Computed values

We ran DFT-r2SCAN on Co3Nb5 (P4/mmm) and found that its formation energy per atom is -0.06 eV per atom.